DFT results

OH-terminated α-cristobalite SiO$_{2}$(101) with 4.9 single Si-OH groups per nm², band of the Si-O stretch of OH bonded to Si (the lower in wavenumber of 2 such; one mode per cell) at the reacting site after the step O-H* + Mo(NtBu)2(NMe2)2 → O-Mo(NtBu)2(NMe2)* + HNMe2, in-plane cell area of 1.6 nm²
functional: rev-vdW-DF2
remark: the product may have lower forms
mean internuclear distance r of the bonds taking part in the stretch: 1.646 Å